DFT results

Task: estimate the HSE06 on r²SCAN geometries result for an O atom (bonded to 1 In, 1 Ga and 2 Zn; to 1 In, 1 Ga and 1 Zn without the defect; 2.80 Å from the defect) at interstitial H (charge -1; as H on metal; nearest metals Zn at 1.6 Å, Ga at 1.8 Å, Zn at 2.8 Å, Zn at 2.9 Å and Ga at 2.9 Å) in amorphous In-Ga-Zn oxide (In:Ga:Zn = 1:3:2) (remark: such values missed their lab check; a learned potential made the glass; usually not the lowest form at this charge).
Answer: NQCC C_Q for ¹⁷O -2.40 MHz

Task: estimate the transition-state theory on rev-vdW-DF2//r²SCAN+rVV10 result for WCl5 adsorbed on a full inhibitor layer of acetic acid (bound by AcOH → C2H3O2* + ½ H2; 7.4 per nm²) on bare W(110) slab (1.48 nm² cell) (remark: not checked against measurements; the adsorbed precursor is ionized, so this holds only at about one per cell; with estimated vibrations).
Answer: E$_{a}$(molecular desorption, 400 °C) in the Arrhenius rate law 0.97 eV, common logarithm of k$_{des}$ in s⁻¹ for the molecularly adsorbed species leaving intact at 250 °C 7.6, common logarithm of k$_{des}$ in s⁻¹ for the molecularly adsorbed species leaving intact at 400 °C 9.7 and common logarithm of k$_{des}$ in s⁻¹ for the molecularly adsorbed species leaving intact at 550 °C 11.0

Task: estimate the DFT (r2SCAN) result for an O atom (of a hydroxyl; neighbours In at 2.13 Å (which has 6 O), In at 2.13 Å (5 O); H at 0.982 Å; 0.98 Å from the defect) at interstitial H (charge +1; as a hydroxyl; nearest metals Ga at 2.4 Å, In at 2.7 Å, In at 2.8 Å, Ga at 3.1 Å and Ga at 3.3 Å) in indium gallium oxide (amorphous, 1 In per 1 Ga) (remark: not checked against measurements; a learned potential made the glass; without the cell's charged background, about 0.2 eV higher per unit of positive charge; with the core hole its sign may differ).
Answer: initial-state O 1s core-level binding energy shift relative to the O average in the defect-free film 0.40 eV and O 1s BE shift (initial state only, same atom, defective minus pristine) 0.86 eV

Q: What does LC-ωPBE-D3(BJ)/SMD//B3LYP-D4 give for the aqueous cleavage of the Ge-H bond of GeH(SiH3)2-H (a cluster model of SiGe) by HF (3 further explicit waters, etchant at 1 mol/L, direct path with no adduct) (remark: this method missed its lab check; ωB97M-V's barriers for Ge and SiGe are far above those from measured etch rates)?
A: The Gibbs free energy of activation ΔG‡ at 25 °C for the greatest climb from the reactants or any previously reached minimum is 150.5 kJ mol⁻¹ and the per-bond log10 TST rate (rate in s⁻¹) for 1 M etchant at T = 25 °C is -13.6.

Task: estimate the LAK on r²SCAN geometries result for an O atom (bonded to 1 In and 2 Ga; 3.49 Å from the defect) at an O vacancy holding two H (charge +2; as one H on metal and a hydroxyl; the missing O was bonded to 3 In and 1 Ga; nearest metals Ga at 1.8 Å, In at 2.3 Å, In at 2.3 Å, In at 2.3 Å and In at 3.5 Å) in amorphous In-Ga-Zn-O (In:Ga:Zn = 5:1:3) (remark: such values missed their lab check; a learned potential made the glass).
Answer: NQCC C_Q for ¹⁷O -4.55 MHz

Q: What does r²SCAN+rVV10 give for a surface Ru atom (bonded to 6 Al and 4 Ru, and to Cl and Mo of the adsorbate; 0.2 Å above the adsorbate-free surface's top heavy atom) beside reacted MoOCl4 (split into Cl3MoO (on Al and Ru) and Cl (on Al and Ru)) on bare RuAl(110) (coverage 1.00 per nm²) (remark: other products may be lower)?
A: The shortest Ru-Al bond distance is 2.56 Å, the longest Ru–Al bond is 2.69 Å, the min. Ru-Ru bond distance is 2.97 Å, the largest bond length d(Ru–Ru) is 3.09 Å, the Ru–Cl bond length to the adsorbate is 2.40 Å and the Ru–Mo bond length to the adsorbate is 2.90 Å.

Task: estimate the r²SCAN-D4/SMD//B3LYP-D4 result for hydrolysis of Si(OH)$_{3}$–N(CH$_{3}$)$_{2}$ (a cluster mimicking SiCN) at the Si–N bond promoted by H$_{3}$PO$_{4}$(aq) (3 further explicit waters, etchant at 1 mol/L, associative path) (remark: this method missed its lab check; the change with temperature is unreliable; ωB97M-V's Si-N barriers are far below those from measured etch rates).
Answer: per-bond log10 TST rate (rate in s⁻¹) for 1 M etchant at T = 80 °C 8.8 and per-bond log10 TST rate (rate in s⁻¹) for 1 M etchant at T = 160 °C 9.6

Task: estimate the ωB97M-V//r²SCAN+rVV10 result for the reaction SiH4(g) + Cl* → H* + SiH3Cl(g) (exchange with a surface group; the two bonds swap partners) at a surface Si atom on Si(001)-(2×1):Cl at an in-plane strain of −1.5% (2.29 nm² cell) (remark: not checked against measurements; includes a rearrangement after desorption).
Answer: E$_{des}$ of the gaseous product -0.04 eV

Q: What does ωB97M-V//ωB97X-D3(BJ) give for gaseous Ir(CO)(N2)⁺ (cation of: carbonyl(dinitrogen)iridium)?
A: The spin multiplicity of the ground state is 3.

Q: What does PBEsol at r²SCAN's lattice give for B on Si's site next to interstitial Cu in α-quartz SiO2 (P3221) (charge 0, C1 symmetry, local vibrational mode: the 3rd highest of 4, mostly of atoms other than the defect's B, in a phonon gap) (remark: its lab check passed, but had no case like this)?
A: The harmonic vibrational frequency is 925 1/cm.

Q: What does DFT (r2SCAN) give for wurtzite GaN alloyed with Li and Nb at 12.5% and 12.5% of the cation sites, respectively (stress-free, one quasi-random Ga36Li6Nb6N48 cell, single domain) (remark: the same calculation in r2SCAN+rVV10 missed its lab check; the gap is narrow, which makes responses unsure; functionals disagree widely)?
A: The 33 component of the piezoelectric strain tensor d is -1.4 pm/V and the d$_{33}$,f of a substrate-clamped film along the c axis is -2.16 pm/V.

Task: estimate the harmonic transition-state theory on rev-vdW-DF2 result for the surface reaction MoO$_{2}$Cl$_{2}$(ads) + SiI$_{3}$(ads) → MoO$_{2}$Cl(ads) + SiClI$_{3}$(ads) on Si-terminated tetragonal MoSi$_{2}$(112) (remark: this method missed its lab check on barriers; close to its periodic image, so may depend on the cell's size; only an estimate, as no saddle converged).
Answer: common logarithm of the rate constant of the forward reaction in s⁻¹ per site, at 200 °C and unit coverages 1.4, common logarithm of the rate constant of the forward reaction in s⁻¹ per site, at 300 °C and unit coverages 3.3 and common logarithm of the rate constant of the forward reaction in s⁻¹ per site, at 400 °C and unit coverages 4.7

Q: What does r²SCAN on HSE06 geometries give for the B$_{Si}$–C$_{Si}$ center in β-silicon nitride (charge 0, spin 1/2, about C1 symmetry, nucleus: Si with 4 N at 1.72 to 1.73 Å, 1.72 Å from the atom with the most spin, the lower in isotropic coupling's size of 2 such) (remark: the isotropic part lacks core polarization)?
A: The isotropic HFCC of ²⁹Si is 30.9 MHz and the anisotropic ²⁹Si hyperfine constant b (A∥ = a + 2b) is 0.68 MHz.

Task: estimate the rev-vdW-DF2 result for BiMe3 adsorbed on bare Cu(111) (coverage 1.14 per nm², intact) (remark: the same calculation in r2SCAN+rVV10 missed its lab check).
Answer: adsorption energy, negative when adsorption is favourable -0.92 eV

Q: What does scalar-relativistic PBE0 give for the isolated neutral Mg–Cs diatomic system (lowest electronic state found, relative to the separate atoms) (remark: not checked against measurements)?
A: The interaction energy at a separation of 0.2 Å is 11407.5 eV, the interaction energy at a separation of 0.25 Å is 7042.7 eV, the interaction energy at a separation of 0.3 Å is 4692.2 eV, the interaction energy at a separation of 0.35 Å is 3252.9 eV, the interaction energy at a separation of 0.4 Å is 2296.9 eV and the interaction energy at a separation of 0.45 Å is 1666.0 eV.

Task: estimate the hybrid DFT (HSE06) result for isolated O adatom on an unsupported 1T-HfS$_{2}$ monolayer.
Answer: stable defect charge q (E$_{F}$ = midgap) 0.00 e, stable charge state, max. 2 e and most negative stable charge state 0.00 e

Q: What does rev-vdW-DF2 give for COOH on Mo(110) with 5.3 preadsorbed Br atoms per nm² (1.12 nm² cell) (remark: this method missed its lab check on clean surfaces; the layer rearranges into a higher form than its reference, and a lower one may exist)?
A: The E$_{f}$ [H$_{2}$O(g)/CH$_{4}$(g)/H$_{2}$(g) reference] is 0.92 eV and the weakening of adsorption relative to the clean surface (positive if weaker) is 0.36 eV.

Q: What does r²SCAN + spin-orbit coupling give for tetragonal Ge1 Sb1 Zr1 (P4/nmm) (r2SCAN structure)?
A: The average Fermi velocity is 7.25 ×10⁵ m/s.

Q: What does HSE06 on r²SCAN+rVV10 geometries give for La:Hf$_{0.5}$Zr$_{0.5}$O$_{2}$ in the antipolar Pbca phase, 12.5 cation% La, with compensating V_O on 3.12% of O sites (stress-free, one quasi-random Hf14Zr14La4O62 cell) (remark: not checked against measurements)?
A: The HOMO energy relative to the polar Pca2_1 phase, anion-aligned is -0.06 eV and the conduction band edge relative to that of the polar Pca21 phase, with levels aligned at the anions is -0.06 eV.

Task: estimate the harmonic transition-state theory on RPBE//rev-vdW-DF2 result for the reaction of adsorbed MoO(NH)Cl$_{4}$ to form adsorbed MoO(HCl)NCl$_{3}$ at the molybdenum/nitrogen-terminated (001) face of beta-phase Mo$_{2}$N (remark: the barrier may be too low, as DFT didn't follow the whole path).
Answer: log10 of the forward rate constant in s⁻¹ at 200 °C 0.0, log10 of the forward rate constant in s⁻¹ at 300 °C 2.3, log10 of the forward rate constant in s⁻¹ at 400 °C 4.0 and 300 °C reverse rate constant, log10(k/s⁻¹) 0.7

Task: estimate the ωB97M(2)//PBE0-D3(BJ) result for the gas-phase reaction Ba(tfac)2 → Ba(tfac) + tfac (tfac: trifluoroacetylacetonato) (remark: not checked against measurements).
Answer: BDE_298 500.5 kJ mol⁻¹

Task: estimate the ωB97M-V//ωB97X-D3(BJ) result for the gas-phase dissociation AlMe(NH2)⁺ → Al(NH2)⁺ + CH3 (remark: not checked against measurements).
Answer: fragmentation energy at 0 K 3.78 eV

Q: What does harmonic transition-state theory on r²SCAN+rVV10//rev-vdW-DF2 give for the reaction Al(CH3CH(CH2)CH3)* + H* → Al* + CH3CH(CH3)CH3* on Al-terminated γ-TiAl(110) (remark: the same calculation in rev-vdW-DF2 missed its lab check on barriers; the slab's lower magnetic state isn't used)?
A: The common logarithm of the rate constant of the forward reaction in s⁻¹ per site, at 200 °C and unit coverages is -11.2, the common logarithm of the rate constant of the forward reaction in s⁻¹ per site, at 300 °C and unit coverages is -6.9, the common logarithm of the rate constant of the forward reaction in s⁻¹ per site, at 400 °C and unit coverages is -3.9 and the log₁₀(k_−1/s⁻¹), reverse step, per site with θ = 1 for each reacting adsorbate, T = 300 °C is 1.6.

Task: estimate the RPBE//r²SCAN+rVV10 result for the ligand transfer F* + AlH(CH3)2 → H* + AlF(CH3)2, which hands H to the added Al atom (originally bonded to 5 F) on α-AlF$_{3}$(01-12) with one extra AlF$_{3}$ formula unit (1.92 nm² cell) (remark: not checked against measurements).
Answer: adsorption energy of the reactant in the initial state, negative when bound -1.46 eV and E$_{rxn}$, isolated reactants to isolated products -0.29 eV

Task: estimate the HSE06 on r²SCAN geometries result for an In atom (bonded to 5 O; 3.93 Å from the defect) at an O vacancy (charge 0; the missing O was bonded to 4 In; nearest metals In at 1.6 Å, In at 1.8 Å, In at 2.2 Å, In at 2.5 Å and In at 3.6 Å) in amorphous In$_{2}$O$_{3}$ (a-In$_{2}$O$_{3}$) (remark: such values missed their lab check, which had only other elements; a learned potential made the glass).
Answer: C_Q (e²qQ/h) of ¹¹⁵In 333 MHz

Q: What does scalar-relativistic Hartree-Fock give for the isolated neutral C–Mo diatomic system (lowest electronic state found, head-on collision, by centre-of-mass energy) (remark: not checked against measurements)?
A: The distance of closest approach r$_{0}$ at E = 1 eV is 1.472 Å, the distance of closest approach r$_{0}$ at E = 3 eV is 1.363 Å, the distance of closest approach r$_{0}$ at E = 10 eV is 1.203 Å, the distance of closest approach r$_{0}$ at E = 30 eV is 1.027 Å, the distance of closest approach r$_{0}$ at E = 100 eV is 0.813 Å and the distance of closest approach r$_{0}$ at E = 300 eV is 0.609 Å.

Task: estimate the DFT (LDA) result for w-Al$_{0.75}$Sc$_{0.25}$N with 2.08% As on the anion sublattice (stress-free, one quasi-random Al36Sc12N47As cell, single domain) (remark: not checked against measurements).
Answer: piezoelectric stress constant e33 2.39 C/m2, piezoelectric stress constant e31 -0.74 C/m2, piezoelectric stress constant e15 -0.28 C/m2 and piezoelectric stress constant e$_{31}$,f of a clamped thin film -2.06 C/m2

Task: estimate the HSE06 on r²SCAN geometries result for a Zn atom (neighbours O at 1.93, 1.99, 2.00 and 2.04 Å; H at 1.82 Å; nearest metal Zn at 2.86 Å; 1.82 Å from the defect) at interstitial H (charge 0; as H on metal; nearest metals Zn at 1.7 Å, Zn at 1.8 Å, Zn at 2.1 Å, Zn at 3.0 Å and Zn at 3.1 Å) in amorphous In-Zn oxide (In:Zn = 1:5) (remark: a learned potential made the glass; the structure isn't a minimum in HSE06; this form is never the stable one in HSE06).
Answer: s contribution to the local spin moment in the PAW sphere -0.013 electrons, n$_{p}$↑ − n$_{p}$↓ within the atomic PAW sphere -0.006 electrons and l = 2 spin population in the atom's PAW augmentation sphere 0.066 electrons

Q: What does rev-vdW-DF2 give for CH$_{3}$CH(CH$_{3}$)CH$_{3}$* → CH$_{3}$CH(CH$_{2}$)CH$_{3}$* + H* on the Al-terminated θ-CuAl$_{2}$(001) surface (remark: this method missed its lab check)?
A: The energy barrier for the surface reaction from the adsorbed initial state is 1.46 eV and the transition-state energy relative to the gas-phase reactant is 1.11 eV.

Q: What does HSE06 on r²SCAN+rVV10 geometries give for P42/nmc-phase ZrO$_{2}$ whose cation sites are 3.12% Sc and whose anion sites are 1.56% F (stress-free, one quasi-random Zr31ScO63F cell) (remark: not checked against measurements)?
A: The calculated band gap (counting any defect levels) is 5.7 eV.

Task: estimate the rev-vdW-DF2 result for the reaction Ti(CH3)Cl* → TiCl* + CH3* on Si-terminated C49-TiSi2(021) (axes a < c < b) (remark: the barrier may be too low, as DFT didn't follow the whole path).
Answer: TS Ti···C distance (bond cleavage) 3.12 Å, absolute value of the transition-state imaginary frequency, frozen slab 45 1/cm, net Bader charge on the adsorbate in the activated complex 0.02 e and ΔE$_{ZPE}$‡ for the forward reaction 0.00 eV

Task: estimate the optB88-vdW//rev-vdW-DF2 result for the reaction Ru(CH2CHCHCH2)(PhEt)(g) + 14/5 N2H4(g) → Ru(s) + 4/5 PhEt(g) + 28/5 HCN(g) + 34/5 H2(g) (PhEt: ethylbenzene) (remark: this method missed its lab check, putting depositions too far uphill).
Answer: ΔE$_{el}$ for the reaction 4.98 eV, Gibbs free energy change at 200 °C for gaseous reactants and products each at 1 bar -3.21 eV, Gibbs free energy change at 300 °C for gaseous reactants and products each at 1 bar -4.54 eV and Gibbs free energy change at 400 °C for gaseous reactants and products each at 1 bar -5.89 eV